At the DFT (PBE) level, orthorhombic Ti2GeO6 (space group No. 21) (remark: doubtful: the cell and its end members may not have kept one structure) shows a mixing enthalpy with respect to P6222 TiO2 and P6222 GeO2 of -19.72 meV atom⁻¹.